Simulation summary

Formula & Case & Functional & Remark & Result \\
\hline
a-SiO₂ with a surface OH coverage of 4.1 per nm² & inhibitor layer of CF3COOH (bound by CF3COOH + OH* → C2O2F3* + H2O), 1.45 nm² periodic slab model & r2SCAN+rVV10 & this method missed its lab check on layers' densities and losses; one patch of a glass that a learned potential made; the slab has a lower form & coverage at saturation, defined by site exhaustion or by further molecules gaining over 0.5 eV less than the first 3.4 molecules per nm² \\
pristine Cu(111) & inhibitor layer of butyltrihydroxysilane (bound by Si(nBu)(OH)3 → SiC4H11O3* + ½ H2), 1.48 nm² periodic slab model & RPBE//r2SCAN+rVV10 & r2SCAN+rVV10 missed its lab check on layers' densities and losses & coverage at saturation, defined by site exhaustion or by further molecules gaining over 0.5 eV less than the first 4.7 molecules per nm² \\
bare TiN(100) surface & inhibitor layer of pivalic acid (bound by tBuCOOH → C5H9O2* + ½ H2), 1.78 nm² periodic slab model & r2SCAN+rVV10 & this method missed its lab check on layers' densities and losses; its electronic state is in doubt & coverage at saturation, defined by site exhaustion or by further molecules gaining over 2.0 eV less than the first 3.9 molecules per nm² \\
amorphous Si₃N₄ with 4.3×10¹⁴ cm⁻² NH₂ and 4.3×10¹⁴ cm⁻² NH & inhibitor layer of isopropanol (bound by iPrOH → C3H7O* + H*, opening a bond of the surface), 1.16 nm² periodic slab model & r2SCAN+rVV10 & this method missed its lab check on layers' densities and losses; one more molecule would fit; one patch of a glass that a learned potential made; sensitive to the site; the slab has a lower form; this layer may not form & coverage at saturation, defined by site exhaustion or by further molecules gaining over 0.8 eV less than the first 1.7 molecules per nm² \\
pristine Mo(110) & inhibitor layer of p-toluidine (bound by toluidine → C7H8N* + ½ H2), 1.54 nm² periodic slab model & rev-vdW-DF2//r2SCAN+rVV10 & r2SCAN+rVV10 missed its lab check on layers' densities and losses & coverage at saturation, defined by site exhaustion or by further molecules gaining over 2.0 eV less than the first 2.0 molecules per nm² \\
a-Al₂O₃ with a surface OH coverage of 7.2 per nm² & inhibitor layer of aniline (bound by aniline + OH* → C6H6N* + H2O), 1.11 nm² periodic slab model & rev-vdW-DF2//r2SCAN+rVV10 & r2SCAN+rVV10 missed its lab check on layers' densities and losses; one patch of a glass that a learned potential made; the full layer is unfavourable at 200 °C and 100 Pa; the slab has a lower form & coverage at saturation, defined by site exhaustion or by further molecules gaining over 0.6 eV less than the first 4.5 molecules per nm² \\
pristine W(110) & inhibitor layer of benzoic acid (bound by PhCOOH → C7H5O2* + ½ H2), 1.48 nm² periodic slab model & r2SCAN+rVV10 & this method missed its lab check on layers' densities and losses & coverage at saturation, defined by site exhaustion or by further molecules gaining over 2.0 eV less than the first 2.0 molecules per nm² \\
a-HfO₂ with a surface OH coverage of 6.7 per nm² & inhibitor layer of benzenethiol (bound by PhSH + OH* → C6H5S* + H2O), 1.19 nm² periodic slab model & rev-vdW-DF2//r2SCAN+rVV10 & r2SCAN+rVV10 missed its lab check on layers' densities and losses; one patch of a glass that a learned potential made; the full layer is unfavourable at 200 °C and 100 Pa & coverage at saturation, defined by site exhaustion or by further molecules gaining over 0.7 eV less than the first 4.2 molecules per nm² \\
pristine Ru(0001) & inhibitor layer of hexafluoroacetylacetone (enol) (bound by Hhfac → C5HO2F6* + ½ H2), 1.57 nm² periodic slab model & optB88-vdW//r2SCAN+rVV10 & r2SCAN+rVV10 missed its lab check on layers' densities and losses & coverage at saturation, defined by site exhaustion or by further molecules gaining over 2.0 eV less than the first 2.5 molecules per nm² \\
Si(100)-(2×1), with one OH and one H on each dimer, and every OH on the same side of the row & inhibitor layer of (dimethylamino)trimethylsilane (bound by SiMe3(NMe2) + H* → SiC3H9* + C2H7N), 1.18 nm² cell & r2SCAN+rVV10 & this method missed its lab check on layers' densities and losses & coverage at saturation, defined by site exhaustion or by further molecules gaining over 0.5 eV less than the first 3.4 molecules per nm² \\